DFT results

NiAuAl4 [P3m1] was studied in DFT-HSE06 (remark: doubtful: it includes the strain energy of another functional's geometry), where its formation energy from the elements equals -0.24 eV/atom.

Within vdW-DF3-opt1, Cs2InH4F [P4/mmm, #123] (remark: doubtful: it includes the strain energy of another functional's geometry) is found to have a formation energy from the elements of -0.69 eV/atom.

LiMgPdSn-type CrFeCoGe was studied in r2SCAN+rVV10, where its formation energy from the elements equals 0.03 eV/atom.

Within DFT-r2SCAN, α-NaSbS2 (initial space group C2/c) is found to have a formation energy from the elements of -0.82 eV/atom.

Sn5Se7 [C2/m] was studied in DFT (LDA) (remark: doubtful: it includes the strain energy of another functional's geometry), where its formation energy from the elements equals -0.40 eV/atom.

LaBiAl2O6 [P4/mmm] was studied in SCAN (remark: doubtful: it includes the strain energy of another functional's geometry), where its formation energy from the elements equals -2.97 eV/atom.

Within PET-OMat-S (machine-learned potential), TaCo5 [C2/m, #12] is found to have a formation energy from the elements of -0.07 eV/atom.

Sn2GeZnSe4 [Pm, #6] was studied in rVV10, where its formation energy from the elements equals -0.41 eV/atom.

Within PET-OMAD-S (machine-learned potential), Zn5Te2SSe2 [P1, #1] (P1 chemical order, 61% hetero-pairs) is found to have a formation energy from the elements of -0.57 eV/atom.

Within DFT-r2SCAN, Zr5NbSi4 [P4/m] is found to have a formation energy from the elements of -0.92 eV/atom.

Ag4InGa5 [Cm, #8] was studied in DFT-PBEsol, where its formation energy from the elements equals 0.04 eV/atom.

Within SCAN, K2AgRhCl6 [Fm-3m] (remark: doubtful: it includes the strain energy of another functional's geometry) is found to have a formation energy from the elements of -1.38 eV/atom.

Within PET-OMat-S (machine-learned potential), CrPd12Zn3 [P4/mmm, #123] is found to have a formation energy from the elements of -0.26 eV/atom.

Within DFT-HSE06, Co4Pd [R-3m, #166] (remark: doubtful: it includes the strain energy of another functional's geometry) is found to have a formation energy from the elements of -0.05 eV/atom.

Within RPA@r2SCAN, W2NbAl5 [I4/mmm, #139] is found to have a formation energy from the elements of -0.14 eV/atom.

FeRu5Si4 [P4/mmm, #123] was studied in optB88-vdW (remark: not the ground state; doubtful: it includes the strain energy of another functional's geometry), where its formation energy from the elements equals -0.36 eV/atom.

Li2AgAsI6 [R-3, #148] was studied in MACE-MPA-0 (machine-learned potential), where its formation energy from the elements equals -0.73 eV/atom.

Within DFT-PBEsol, Cu3GeTe4 [I-42m] is found to have a formation energy from the elements of -0.07 eV/atom.

Ti4Mn3Pd [P4/mmm, #123] was studied in DFT-PBEsol, where its formation energy from the elements equals -0.38 eV/atom.

Within DFT-HSE06, Ti2Te3 [R-3, #148] (remark: doubtful: it includes the strain energy of another functional's geometry) is found to have a formation energy from the elements of -0.83 eV/atom.

ScZr4In [Cmmm, #65] was studied in DFT-PBEsol, where its formation energy from the elements equals -0.19 eV/atom.

Within N12, TiMnSb [P4/nmm] is found to have a formation energy from the elements of -0.47 eV/atom.

Within DFT-HSE06, NiZn2Al [P63/mmc, #194] (remark: doubtful: it includes the strain energy of another functional's geometry) is found to have a formation energy from the elements of -0.30 eV/atom.

Within SevenNet-l3i5 (machine-learned potential), PbAgTeF [P4/nmm, #129] is found to have a formation energy from the elements of -1.01 eV/atom.